Calculated properties

Compound	System	Method	Cl-Ge distance at the transition state (a bond that the reaction forms) [Å]	Mo-Cl distance at the transition state (a bond that the reaction breaks) [Å]	Lower bound on the transition state's imaginary frequency [cm-1]
clean Ge(100)-p(2×2) with buckled dimers	reaction MoO2Cl* → MoO2* + Cl* (further dissociation; following MoO2Cl2 → MoO2Cl* + Cl*; the grafted Mo is bonded to three Ge of the surface), 1.28 nm² slab cell	r2SCAN+rVV10	2.52	2.65	54